DFT results

Crystal, Symmetry, Functional, Highest zone-centre vibrational wavenumber excluding the longitudinal-optical (LO) shift [cm^-1]
(P4N4Br8)(BrCl)2, P-1, r²SCAN+D4, 1362